First-principles data

| formula | case | functional | remark | distance of closest approach between the projectile and any Si atom [angstrom] | max. recoil KE of any Si slab atom [eV] |
|---|---|---|---|---|---|
| bare silicon (100) with p(2×2) dimer buckling | one impact of a neutral 50 eV Ar atom, perpendicular incidence, path 1.31 Å from one Si lying 0.7 Å below the top and 0.90 Å from a second Si lying 1.4 Å below the top, slab temperature 0 K | r2SCAN molecular dynamics | one trajectory, not a mean | 1.46 | 26.29 |